Calculated properties

According to DFT (r2SCAN), AgMnTiS$_{4}$ (space group #74) has a C$_{44}$ of 30.7 GPa, a C$_{55}$ of 29.1 GPa and a C$_{66}$ of 8.9 GPa.

At the DFT (r2SCAN) level, LaPtIn (space group #62) shows a N(E$_{F}$) of 0.50 per eV per atom.